{"compound": "CaMg9Ag3", "space_group": "C2/m", "method": "r²SCAN", "interband ε2 at 3 eV": 5.8, "interband ε2 at 5 eV": 1.8}
{"compound": "CrMnFeSb", "space_group": "F-43m, No. 216", "method": "r²SCAN", "interband ε2 at 3 eV": 22, "interband ε2 at 5 eV": 9.2}
{"compound": "HgAsP", "space_group": "Cm, No. 8", "method": "r2SCAN+rVV10", "interband ε2 at 0.5 eV": 0.01, "interband ε2 at 0.75 eV": 1.8, "interband ε2 at 1 eV": 9.3, "interband ε2 at 1.25 eV": 10, "interband ε2 at 1.5 eV": 9.9, "interband ε2 at 2 eV": 10}
{"compound": "Fe5Rh", "space_group": "Cmmm, No. 65", "method": "r²SCAN", "interband ε2 at 3 eV": 17, "interband ε2 at 5 eV": 6.4}
{"compound": "CaCu2AgAs2", "space_group": "P-3m1", "method": "r²SCAN", "interband ε2 at 0.5 eV": 36, "interband ε2 at 0.75 eV": 23, "interband ε2 at 1 eV": 9.5, "interband ε2 at 1.25 eV": 6.7, "interband ε2 at 1.5 eV": 9.0, "interband ε2 at 2 eV": 8.1}
{"compound": "YMg2Cu9", "space_group": "P63/mmc, No. 194", "method": "r²SCAN", "interband ε2 at 0.5 eV": 154, "interband ε2 at 0.75 eV": 76, "interband ε2 at 1 eV": 39, "interband ε2 at 1.25 eV": 21, "interband ε2 at 1.5 eV": 12, "interband ε2 at 2 eV": 8.1}
{"compound": "Mg4Al3", "space_group": "C2/m, No. 12", "method": "r²SCAN", "interband ε2 at 3 eV": 5.1, "interband ε2 at 5 eV": 1.0}
{"compound": "HfCr3Ge2", "space_group": "P63/mmc", "method": "r²SCAN", "interband ε2 at 3 eV": 18, "interband ε2 at 5 eV": 9.4}
{"compound": "Hf4IrPt3", "space_group": "Pmm2, No. 25", "method": "r²SCAN", "interband ε2 at 0.5 eV": 64, "interband ε2 at 0.75 eV": 55, "interband ε2 at 1 eV": 48, "interband ε2 at 1.25 eV": 30, "interband ε2 at 1.5 eV": 22, "interband ε2 at 2 eV": 15}
{"compound": "Ti3VMo4", "space_group": "Immm, No. 71", "method": "r²SCAN", "interband ε2 at 3 eV": 19, "interband ε2 at 5 eV": 15}
{"compound": "La2Au4Zn5", "space_group": "Fmmm, No. 69", "method": "r²SCAN", "interband ε2 at 0.5 eV": 94, "interband ε2 at 0.75 eV": 60, "interband ε2 at 1 eV": 41, "interband ε2 at 1.25 eV": 33, "interband ε2 at 1.5 eV": 20, "interband ε2 at 2 eV": 17}
{"compound": "SrAg3Al3", "space_group": "P21/m", "method": "r²SCAN", "interband ε2 at 0.5 eV": 89, "interband ε2 at 0.75 eV": 78, "interband ε2 at 1 eV": 50, "interband ε2 at 1.25 eV": 33, "interband ε2 at 1.5 eV": 28, "interband ε2 at 2 eV": 20}
{"compound": "CaPt4Au", "space_group": "F-43m, No. 216", "method": "r²SCAN", "interband ε2 at 3 eV": 13, "interband ε2 at 5 eV": 6.0}
{"compound": "Ti3NbIn2", "space_group": "P4/mmm, No. 123", "method": "r²SCAN", "interband ε2 at 0.5 eV": 49, "interband ε2 at 0.75 eV": 40, "interband ε2 at 1 eV": 35, "interband ε2 at 1.25 eV": 32, "interband ε2 at 1.5 eV": 29, "interband ε2 at 2 eV": 22}
{"compound": "Ti2Ru4Ga3", "space_group": "P-3m1", "method": "r²SCAN", "interband ε2 at 0.5 eV": 9.5, "interband ε2 at 0.75 eV": 20, "interband ε2 at 1 eV": 20, "interband ε2 at 1.25 eV": 20, "interband ε2 at 1.5 eV": 22, "interband ε2 at 2 eV": 36}
{"compound": "HoPd2Ge", "space_group": "Pnma, No. 62", "method": "r²SCAN", "interband ε2 at 0.5 eV": 45, "interband ε2 at 0.75 eV": 37, "interband ε2 at 1 eV": 28, "interband ε2 at 1.25 eV": 26, "interband ε2 at 1.5 eV": 26, "interband ε2 at 2 eV": 24}